Simulation summary

1. α-cristobalite SiO2(101) with a single-silanol surface concentration of 4.9 × 10¹⁴ cm⁻², reaction O-H* + SiH3Me → O-SiH2Me* + H2 (first ligand exchange), calculated in a cell of 1.63 square nanometers: HSE06-D3(BJ)//r²SCAN+rVV10 with a CCSD(T) cluster correction (remark: r2SCAN+rVV10 missed its lab check on barriers) activation barrier (from the adsorbed state) 1.81 eV, transition-state energy (relative to the separated reactants) 1.46 eV, reverse barrier (from the adsorbed products) 2.54 eV, overall barrier (largest rise from any state to a later one, desorption included) 1.81 eV